Simulation summary

compound	system	functional	remark	result
atomic H adsorbed on diamond(111), with one H on each top C atom	adsorbate loading of 1.14 per nm²	rev-vdW-DF2//r²SCAN+rVV10	not checked against measurements	adsorption energy E_ads (negative = exothermic) -0.14 eV; adsorption energy relative to ½ H₂ 2.29 eV
Hf(NMe2)4 adsorbed on bare NiAl(110)	molecular adsorption, coverage 1.08 nm⁻²	vdW-DF2	the same calculation in r2SCAN+rVV10 missed its lab check	adsorption energy E_ads (negative = exothermic) -1.36 eV
HBr adsorbed on the hydrogen-terminated Si₀.₅Ge₀.₅(100) surface with a (2×1) dimer reconstruction and a single H on each dimer atom	molecular adsorption, coverage 0.82 nm⁻²	RPA+rSE@PBEsol//r²SCAN+rVV10	not checked against measurements; one random arrangement of the alloy	adsorption energy E_ads (negative = exothermic) -0.21 eV
NbCl₅ adsorbed on the hydroxylated monoclinic HfO₂ (-111) surface (2.3 terminal OH/nm² and 2.3 bridging OH/nm²)	molecular adsorption, coverage 0.76 nm⁻²	rev-vdW-DF2//r²SCAN+rVV10	not checked against measurements; a bond of the surface opens	adsorption energy E_ads (negative = exothermic) -2.47 eV
HCl adsorbed on Ir(111) already carrying 5.8 O adatoms per square nanometre	A = 1.03 nm²	rev-vdW-DF2	this method missed its lab check on clean surfaces; an adsorbed state may be short-lived	E_ads (negative if bound) -0.50 eV; change in adsorption energy relative to the clean surface (positive = weaker binding) -0.23 eV
SiH3(NiPr2) adsorbed on β-Si3N4(0001) with 6.0 F and 6.0 NH per nm²	coverage 0.67 per nm², intact	r²SCAN+rVV10	not checked against measurements	adsorption energy E_ads (negative = exothermic) -0.57 eV
N2 adsorbed on Si-terminated NiSi2(111)	-	rev-vdW-DF2	this method missed its lab check	E_ads (negative if bound) -0.09 eV; formation energy with NH₃(g) and H₂(g) as reference states 1.59 eV
Ru(EtCp)2 adsorbed on fluorinated β-Ga2O3(010), with 2.9 terminal F and 8.7 bridging F per nm²	molecular adsorption, coverage 0.73 nm⁻²	HSE06-D3//r²SCAN+rVV10	not checked against measurements; the surface is metastable, as it has a lower form; a bond of the surface opens	adsorption energy E_ads (negative = exothermic) -1.80 eV
C2H6 adsorbed on Ru(10-11)	-	optB88-vdW//rev-vdW-DF2	the same calculation in rev-vdW-DF2 missed its lab check	E_ads (negative if bound) -0.40 eV; formation energy with CH₄(g) and H₂(g) as reference states 0.32 eV
HF on the Mo/Si-terminated (110) surface of tetragonal MoSi₂	-	r²SCAN+rVV10//rev-vdW-DF2	the same calculation in rev-vdW-DF2 missed its lab check	E_ads (negative if bound) -0.46 eV
EtSH adsorbed on Si(100)-(2×1), with one OH and one H on each dimer, and every OH on the same side of the row	molecular adsorption, coverage 0.85 nm⁻²	RPBE-D3//r²SCAN+rVV10	not checked against measurements	adsorption energy E_ads (negative = exothermic) -0.52 eV
CO adsorbed on Si-terminated NbSi2(10-12)	-	rev-vdW-DF2	this method missed its lab check	E_ads (negative if bound) -1.41 eV; formation energy referenced to gas-phase CH₄, H₂O and H₂ 1.34 eV